{"formula": "monoclinic CaAl2SiO6", "sg": "Cc", "case": "Sb_Si, sublattice concentration 1/4", "xc": "r2SCAN0", "remark": "doubtful", "calculated maximum gap around the Fermi energy [eV]": 2.943}
{"formula": "trigonal Cd3SSe2", "sg": "P31m", "case": "As_Se (site 2 of 2), sublattice concentration 1/12", "xc": "hybrid DFT (HSE06)", "calculated maximum gap around the Fermi energy [eV]": 1.409, "calculated gap between the highest occupied and lowest unoccupied levels [eV]": 0.000}
{"formula": "tetragonal BaWO4", "xc": "DD-r2SCANH", "calculated maximum gap around the Fermi energy [eV]": 7.887, "calculated gap between the highest occupied and lowest unoccupied levels [eV]": 7.887}
{"formula": "AgAuCl4 (silver gold chloride)", "case": "Vac_Cl^{0} (1-fold site) in a sheet, supercell size: 36 atoms", "xc": "hybrid DFT (HSE06)", "calculated maximum gap around the Fermi energy [eV]": 1.858, "calculated gap between the highest occupied and lowest unoccupied levels [eV]": 1.858, "net spin magnetic moment per cell [Bohr magnetons]": 1, "maximum spin magnetic moment on a single atom [Bohr magnetons]": 0.397}
{"formula": "Sr2AlNbO6", "sg": "Fm-3m", "case": "Ba substituting for Sr, 1 in 8", "xc": "DFT (r2SCAN)", "calculated maximum gap around the Fermi energy [eV]": 3.503, "calculated gap between the highest occupied and lowest unoccupied levels [eV]": 3.503}
{"formula": "monoclinic ScGaN2 (scandium gallium nitride)", "sg": "Cm", "case": "Sn_Ga (site 2 of 2), sublattice concentration 1/8", "xc": "DFT (PBEsol)", "calculated maximum gap around the Fermi energy [eV]": 1.536, "calculated gap between the highest occupied and lowest unoccupied levels [eV]": 0.000}
{"formula": "Hf2PtS3Se3", "case": "sheet", "xc": "HISS", "calculated maximum gap around the Fermi energy [eV]": 2.070, "calculated gap between the highest occupied and lowest unoccupied levels [eV]": 2.070}
{"formula": "ferroelectric LiNbO3", "sg": "R3c", "case": "Vac_Nb^{0}, supercell size: 40 atoms", "experiment": "undoped LiNbO3 (R3c): band gap 4.0 eV (approximate)", "xc": "vdW-DF", "calculated maximum gap around the Fermi energy [eV]": 2.038, "calculated gap between the highest occupied and lowest unoccupied levels [eV]": 0.000}